cubic Ti3Zn3N [Fd-3m, #227], Ti-site Mo, 1 in every 12 substituted; DFT-PBEsol; density of states within about 0.4 eV of the Fermi level: 0.646 states/eV per atom
trigonal Ni7Ag2 [P-31m, #162], neutral Ni vacancy (next to 6 Ag and 6 Ni), 27-atom supercell; DFT-PBEsol; density of states within about 0.4 eV of the Fermi level: 1.431 states/eV per atom; spin polarisation near the Fermi level: -63.29 %; largest spin moment on one atom: 0.671 μB